Calculated properties

single Si adatom supported on a WS2 monolayer sheet | GGA-PBEsol (remark: the same calculation in r2SCAN+rVV10 missed its lab check on barriers; the search for paths was incomplete; a saddle lies slightly off the traced path; assumes that the spin changes freely along the path) | lowest-barrier direction's hop activation energy 0.217 eV